Simulation summary

crystal; space group; method; result
strontium calcium titanium oxide (SrCaTi2O6); Pmc21; r²SCAN; "mean on site force constant (Sr) 128 N/m; mean on site force constant (Ca) 92 N/m; mean on site force constant (Ti) 337 N/m; mean on site force constant (O) 184 N/m"
silver magnesium tin selenide (Ag2MgSnSe4); I-4; r²SCAN and r²SCAN+rVV10; "electronic permittivity 7.35; ionic permittivity 2.47; refractive index 2.71; birefringence 0.001; reflectance below the gap 0.213; electronic polarisability 35.0 Å³ per formula unit"